Calculated properties

CH3C(O)2CHC(CH3)O adsorbed on Ir(111) | rev-vdW-DF2 | shortest bond from adsorbate O to surface Ir: 1.98 Å | shortest bond from adsorbate C to surface Ir: 2.11 Å | longest C-C bond length within the adsorbate: 1.60 Å | longest C-O bond length within the adsorbate: 1.40 Å